InGaZnO4 in the amorphous state, O atom (bonded to 1 In and 2 Ga; 2.89 Å from the defect) at an O vacancy (charge +2; the missing O was bonded to 3 In and 1 Ga; nearest metals In at 2.2 Å, Ga at 2.2 Å, In at 2.4 Å, In at 2.9 Å and Zn at 3.5 Å) by HSE06 on r2SCAN geometries (remark: such values missed their lab check; a learned potential made the glass) => ¹⁷O C_Q 6.79 MHz